DFT results

PBEsol gives Li2ZnBr4 (lithium tetrabromozincate) [P-42m] an εs of 5.2. r2SCAN gives AlNbO4 (aluminium niobate) [F-43m] (external pressure of 4 GPa) an εs of 3.8. Measurements on AlNbO4 (C2/m) at ambient pressure find a static permittivity of 12 (ceramic, at microwave frequency). PBEsol gives K2Na2SeTe [P4mm] an εs of 9.4. r2SCAN gives Cs2KZrOH5 [I4mm] (+0.5% uniaxial strain along [100]) an εs of 9.8. PBEsol predicts that BrF4I3Rb4 [Amm2] (+0.5% uniaxial deformation along [001]) has an εs of 9.5. r2SCAN gives ZrMo2O8 [C2/c] (-0.75% uniaxial strain along [001]) an εs of 13.4. PBEsol predicts that BeMg3Se2Te2 [Pmm2] has an εs of 8.6. PBEsol predicts that CdZnSSe [Pmn21] (remark: doubtful) has an εs of 9.9. r2SCAN+D3(BJ)-ATM gives calcium titanate-type magnesium aluminum oxide an εs of 13.7. Measurements on MgAl2O4 (spinel, Fd-3m) find a static permittivity of 8.6 (ceramic, plasma-sprayed free-standing coating, at 10 kHz). r2SCAN gives K2SrTa2O7 [I4/mmm] (at 12 GPa) (remark: doubtful: two programs disagree under PBEsol) an εs of 26.2. r2SCAN+D4 predicts that Al3AsInP3 [Pmm2] has an εs of 10.3. r2SCAN+D4 gives cristobalite-type NOP [I212121] (+0.8% uniaxial deformation along [100]) an εs of 6.0.